| Crystal | Symmetry | experimental value | Theory | Heat of formation [eV per atom] |
|---|---|---|---|---|
| La2TaIr4Si3 | P-4m2 | - | r2SCAN meta-GGA | -1.02 |
| spherocobaltite (CoCO3) | - | formation enthalpy = -713 kJ/mol (298 K) | r²SCAN+U | -1.52 |
| GaAgCuSc | F-43m, cubic | - | r2SCAN meta-GGA | -0.30 |
| AlSr2NaAs3 | C2/m, monoclinic | - | r²SCAN+rVV10 | -1.08 |
| Bi2NiSr | P4/nmm, tetragonal | - | r²SCAN+rVV10 | -0.46 |
| Sc4CPS2 | P2/m | - | r2SCAN meta-GGA | -1.73 |
| InMn2Tl2Se6 | C2/m, monoclinic | - | r²SCAN+rVV10 | -0.63 |
| Gd2Cs3Cl9 | R-3c, rhombohedral | - | r²SCAN+rVV10 | -2.60 |
| RuTh2Br2 | R-3m, rhombohedral | - | r²SCAN+rVV10 | -1.29 |
| Ce3Pr4PmN8 | R-3m | - | r2SCAN meta-GGA | -1.61 |
| Ti5MgS10 | P-1, triclinic | - | r2SCAN meta-GGA | -1.57 |
| In3K2CsCl6 | C2/m, monoclinic | - | r²SCAN+rVV10 | -1.60 |
| YNi2Al3 | Cmcm | - | r2SCAN meta-GGA | -0.64 |
| farringtonite-type MgCo2P2O8 | - | - | r²SCAN+U | -2.35 |
| KCuAsO4 | I-4 | - | r2SCAN meta-GGA | -1.35 |
| SnIrEr | P-62m, hexagonal | - | r2SCAN meta-GGA | -0.94 |